Computed values

[r2SCAN+U+rVV10] RbBaFe2Cl8 (#12): theoretical whole band gap of the insulating spin = 4.97 eV